Calculated properties

PbGe5 in P-4m2 by DFT-HSE06 → DOS near EF (about ±0.4 eV) 0.060 states/eV per atom, Voigt–Reuss–Hill shear modulus 37.65 GPa, Hill Young's modulus EH 93.14 GPa, elastic constant C11 109.1 GPa, elastic constant C12 30.60 GPa, elastic constant C13 38.50 GPa